formula; symmetry; system; method; remark; result
strontium scandium arsenide SrScAs; P4/nmm; (100) facet, d_slab = 10.6 Å; r²SCAN+SOC; doubtful: it includes the strain energy of another functional's geometry; specific surface energy 0.84 J/m²
lanthanum cobalt nitride La₆Co₂N; C2/m; (110) facet, d_slab = 14.9 Å; r²SCAN+rVV10+SOC; -; DOS within ~0.2 eV of EF 0.915 states/eV per atom
VAu6Cu; Pmmm; neutral Au vacancy (site 2 of 4), 32-atom cell, from the pure elements; HSE06 hybrid DFT; doubtful: it includes the strain energy of another functional's geometry; E_form 0.37 eV
zirconium titanium vanadium nitride ZrTi₂V₂N₅; I4/mmm; (110) facet, d_slab = 8.5 Å; vdW-DF-cx; -; DOS within ~0.2 eV of EF 0.577 states/eV per atom
CsCl-type AlPd; -; Cd(Al) defect, 1 in every 16 substituted; HSE06 hybrid DFT; doubtful: it includes the strain energy of another functional's geometry; substitution energy 0.94 eV
Pt₄HfS₂Se₈; Cm; isolated sheet, 1 layer thick; HSEsol; -; calculated direct band gap 1.576 eV
manganese iron arsenide MnFeAs; F4̄3m; (110) facet, d_slab = 3.8 Å; MS-PBEl; doubtful; "DOS within ~0.2 eV of EF 0.423 states/eV per atom; spin polarization around the Fermi energy 33.33 %; largest single-site spin moment (m_max) 3.417 μ_B"
Pb₃SSe₂; P2₁/m; (010) facet, d_slab = 6.4 Å; HSE06 hybrid DFT; -; CBM depth below vacuum 3.71 eV
indium gallium nitride InGaN₂; Cc; V(In)⁰ defect (site 1 of 2), 32 atoms per supercell, pure elements as reference; r²SCAN+D3(BJ); -; E_form 6.23 eV
potassium μ-oxo-bis(pentachlororuthenate(IV)); I4/mmm; Te(Cl) defect (1-fold site), 1 in every 20 substituted; r²SCAN+D3(BJ)-ATM; -; "total spin moment ms of the cell 1 μ_B; largest single-site spin moment (m_max) 0.918 μ_B"
cadmium pyroniobate; C2/m; -; HSE06+BSE; -; "binding energy of the lowest Q = 0 exciton 0.734 eV; first bright exciton energy EX 3.972 eV; optical absorption threshold at 10 per micron 3.953 eV; reflectance R at λ = 589 nm 13.45 %; n at 589 nm 2.158"
francium thorium iodide Fr₂ThI₆; P3̄m1; (101̄0) facet, d_slab = 14.5 Å; DFT (PBEsol); -; calculated direct band gap 3.140 eV
indium gallium aluminum nitride InGa₃Al₂N₆; P31m; -; r²SCAN+rVV10; -; hole effective mass mh* harmonically averaged over directions 0.530 mₑ
Cu6InSn; P-6m2; (11-20) surface, 10.9 Å film; DFT (PBEsol); -; DOS within ~0.2 eV of EF 0.386 states/eV per atom
Ni2AuSn2Sb2; R-3m; (0001) surface, 8.8 Å film; r2SCAN meta-GGA; -; specific surface energy 0.51 J/m²
AgCu2AuSn2; Cmcm; (010) surface, 6.3 Å film; r2SCAN meta-GGA; -; specific surface energy 0.56 J/m²